Calculated properties

CdZnSn2O6 (space group R3) by DFT-PBEsol -> formation energy -1.54 eV atom⁻¹